DFT results

* tetragonal NbZr2Zn3 (P4/mmm, tetragonal): WC DOS within ~0.2 eV of EF 0.690 states/eV per atom
* rhombohedral Ta2NbWO6 (R3, rhombohedral): HSE06 DOS within ~0.2 eV of EF 0.445 states/eV per atom
* trigonal Zr2SSeTe2 (P3m1, trigonal), +0.8% uniaxial strain along [11-20]: rVV10 DOS within ~0.2 eV of EF 0.498 states/eV per atom, energy difference ΔE with respect to the unstrained lattice 0.289 meV per atom, applied uniaxial stress (σ > 0 for tension) 0.405 GPa
* orthorhombic BaAgSnSb (Cmcm, orthorhombic): r2SCAN DOS within ~0.2 eV of EF 0.328 states/eV per atom
* rhombohedral TaNbW2C3 (R3m, rhombohedral): HSE06 DOS within ~0.2 eV of EF 0.347 states/eV per atom
* CdPdAu6 (I4/mmm): LDA DOS within ~0.2 eV of EF 0.355 states/eV per atom
* tetragonal W3Si4 (I4/mmm, tetragonal), +3.38% shear strain between [110] and [001]: optB88-vdW DOS within ~0.2 eV of EF 0.183 states/eV per atom
* hexagonal Sc2AsSe (P6_3/mmc, hexagonal): HSE06 DOS within ~0.2 eV of EF 0.418 states/eV per atom
* tetragonal In2CO (P-4m2, tetragonal): rSCAN DOS within ~0.2 eV of EF 0.078 states/eV per atom
* Na2AgInSe2 (P-6m2): TM DOS within ~0.2 eV of EF 0.145 states/eV per atom
* orthorhombic Ir2Ni (Immm, orthorhombic): HISS+SOC DOS within ~0.2 eV of EF 0.755 states/eV per atom, Fermi-surface average of vF 4.426 10⁵ m/s
* cubic MnCo2Al (Fm-3m, cubic): LDA DOS within ~0.2 eV of EF 0.556 states/eV per atom, Fermi-surface average of vF 1.563 10⁵ m/s, near-EF spin polarization 84.53 %, highest spin moment of any atom 2.495 μB